Crystal	Space group	Case	Functional	Remark	Vacuum work function [eV]	lab value
Ir3Pt	R-3m, #166	(11-20) face, 8.2 Å thin film	LDA	-	4.9	-
RuZn3	I4/mmm, #139	(100) face, 9.3 Å thin film	HSE06	-	4.4	-
Ca4Au2Ge	R-3m	(0001) surface, 16.5 Å film	r²SCAN	-	2.6	-
Ag3ZnIn8	-	(111)-oriented slab, ≈11 Å thick, In → Ga substitution at the outermost In sites	r²SCAN	doubtful	4.2	-
VMn2Co	Fm-3m	(110) surface, 4.0 Å film	LDA	doubtful	4.5	-
Ta8Cr	I4/mmm	(110) surface, 13.8 Å film	r²SCAN	-	4.9	-
PdNi5	P-3m1, #164	(11-20) face, 7.6 Å thin film	r²SCAN	-	4.3	-
CaSc4Ni5	P4/mmm	(110) surface, 4.5 Å film	r²SCAN	-	3.0	-
Pt2Al3	P-3m1	(11-20) surface, 8.4 Å film	PBEsol	-	4.8	-
Nb4AlC2As	P-6m2, #187	(11-20) face, 6.4 Å thin film	r²SCAN	-	3.8	-
Mg2Pd3Zn	P4/mmm, #123	(110) face, 4.2 Å thin film	PBEsol	-	4.1	-
SnTe (tin monotelluride)	P63/mmc, #194	(10-10) face, 11.2 Å thin film	mBEEF	-	4.5	SnTe (cubic, Fm-3m): work function 5.4 eV (298 K)
YCuIn	P-62m, #189	(10-10) face, 19.3 Å thin film	PBEsol	-	3.4	-
Hf2CN	I41/amd, #141	(101) face, 8.1 Å thin film	r²SCAN+D3(BJ)-ATM	-	2.3	-
VRh8	I4/mmm, #139	(100) face, 8.0 Å thin film	r²SCAN+SOC	-	4.4	-
Rh2Ga5	C2/c, #15	(001) face, 7.1 Å thin film	r²SCAN	-	4.4	-
Ca3Pd2Sn3	C2/m, #12	(010) face, 6.9 Å thin film	BEEF-vdW	-	4.0	-
Hf2Sb	I4/mmm	(001) surface, 4.7 Å film	PBEsol	-	3.6	-
Sc3Pt2Ga3	P-62m	(10-10) surface, 12.2 Å film	r²SCAN	-	3.7	-
Fe3SnGe	R-3m	(10-11) surface, 17.0 Å film	MS-B86bl	-	4.5	-
TiAl3-type VPd3	-	(100) face, 3.8 Å thin film	v2-sregTM	not the ground state	4.9	-
Zr4CuAs	P4/mcc, #124	(101) face, 8.3 Å thin film	HSE12	-	3.6	-
CoPt	-	(10-10) film, about 9 Å thick	PBEsol	-	5.4	-
Ba2SrAg	R3m, #160	(11-20) face, 6.8 Å thin film	HSE06	-	2.4	-
Nb5W3	P4/mmm	(110) surface, 6.8 Å film	r²SCAN+SOC	-	4.7	-
Hf6ZnSn2	P-62m, #189	(10-10) face, 13.2 Å thin film	PBEsol	-	4.1	-
ScAg2Zn	P4mm	(110) surface, 11.7 Å film	r²SCAN+D3(BJ)	-	4.0	-
NiAl5	P-3m1, #164	(11-20) face, 5.6 Å thin film	HSE06	doubtful	4.2	-
TiTaMnIr	-	(110)-oriented slab, ≈9-Å-thick layer	SCAN+rVV10	doubtful	4.7	-
BaNiGe	P4/nmm, #129	(101) face, 11.3 Å thin film	r²SCAN	-	3.1	-
Ti2VSi3	Amm2, #38	(010) face, 7.5 Å thin film	PBEsol	-	4.5	-
Ir2ZnAl	Fm-3m, #225	(110) face, 8.5 Å thin film	r²SCAN+SOC	-	5.0	-